| compound | system | functional | remark | result |
|---|---|---|---|---|
| sandwich of non-crystalline HfO$_2$ between TiN(001) slabs (oxygen content raised by 5.2 atoms per nm²) | Ti atom (bonded to 5 O at 1.80 to 2.22 Å and 1 N at 2.29 Å; 3.4 Å from the defect's centre; 2.1 Å into the amorphous HfO2 from the electrode's outer plane) at Cl on N's site (in the electrode's outer plane) in a stack | LAK ΔSCF on r²SCAN geometries | atoms' shifts narrowly missed their lab check; one small model of the interface; the stack has a lower, rebuilt form; includes a wider rearrangement of the stack; atoms move off their sites; a final state screened by an electron from the metal, up to 1 eV under the poorly screened one | core-level Ti 2p3/2 binding energy (from the Fermi level, calibrated to one measured line) 456.69 eV; core-level Ti 2p binding-energy shift (relative to the mean line inside the electrode without the defect) 1.76 eV |
| *ZnCl$_2$ → *ZnCl + *Cl over Cu(111) | - | harmonic transition-state theory on r²SCAN+rVV10//rev-vdW-DF2 | the same calculation in rev-vdW-DF2 missed its lab check on barriers; the saddle is mainly another motion than the bond's breaking | log10 of the forward rate constant in s⁻¹ (200 °C) 11.8; log10 of the forward rate constant in s⁻¹ (300 °C) 11.9; log10 of the forward rate constant in s⁻¹ (400 °C) 12.0; log10 of the backward rate constant in s⁻¹ (300 °C, per site at unit coverages) 9.0; log10 of the reaction probability per collision from the gas (300 °C) 0.0 |